Simulation summary

Within DFT (PBEsol), AgTe2Se (space group I4/mmm) (remark: doubtful: the cell and its end members may not have kept one structure) is found to have an energy of mixing from AgTe3 and AgSe3 in the Im-3m structure of -27.14 meV/atom.